| Formula | System | Method | Remark | Energy of the transition state relative to the neutral passivated site alone and HCl in the gas [eV] | Energy of the final state relative to the neutral passivated site alone and HCl in the gas [eV] | Reaction energy from separated reactants to separated products [eV] |
|---|---|---|---|---|---|---|
| Ge dangling bond back-bonded to three O atoms near the GeO$_{2}$/Ge(001) interface | 3.7 Å into the amorphous GeO2 from interface 2, total charge 0, reaction: Ge-H + HCl → Ge-Cl + H2 | r2SCAN meta-GGA | one path at one site in one model; an end point may not be fully relaxed; not checked against measurements | 2.22 | 0.21 | -0.02 |